Simulation summary

Crystal	Space group	System	Method	Remark	Result	expt.
SiO2	Cmc21	neutral O interstitial, 24-atom cell	DD-r2SCANH	-	theoretical largest eigenvalue gap in the neighborhood of the Fermi level 9.950 eV; theoretical energy gap between occupied and unoccupied states 9.950 eV	undoped SiO2 (amorphous, fused silica): band gap = 9.0 eV (298 K)
(1 0 0)-oriented PbFCl-type yttrium fluorosulfide surface	-	9.3 Å film	r2SCAN+D3(BJ)+SOC	doubtful: it includes the strain energy of another functional's geometry	specific surface energy 1.11 J/m2	-
In2CuNb	No. 123	-	optPBE-vdW	-	DOS within ~0.4 eV of EF 0.348 states/eV per atom	-
ZrHfCGe	No. 187	neutral C vacancy, 32-atom cell, from the pure elements	LDA	doubtful: it includes the strain energy of another functional's geometry	formation enthalpy 3.30 eV	-